## Zr8C3N5 in P1, No. 1, neutral V_N defect (site 5 of 5), 32-atom cell
r2SCAN results
density of states within about 0.4 eV of the Fermi energy: 0.253 states/eV per atom